C₃≡Si• centre near the nitrided SiO2/4H-SiC interfaces on the polar faces, 0.7 Å into the 4H-SiC from interface 1, the Si face, (0001), of 4H-SiC against nitrided SiO2, total charge 0, reaction: Si• + H2S → Si-SH + H
functional: LC-ωPBE
remark: one path at one site in one model; the bonds that change differ from those named; not checked against measurements
energy of the initial state relative to the neutral dangling bond alone and H2S in the gas: 0.98 eV
energy of the transition state relative to the neutral dangling bond alone and H2S in the gas: 1.07 eV

Si3≡Si• dangling bond near the HfO2/Si(001) interface, 0.7 Å into the Si from interface 2, the lower (001) face of Si against HfO2, total charge 0, reaction: Si• + H2S → Si-SH + H
functional: HSE06
remark: one path at one site in one model; the released atom ends up bonded, not free; the reactants have a lower arrangement; not checked against measurements
energy of the initial state relative to the neutral dangling bond alone and H2S in the gas: 0.49 eV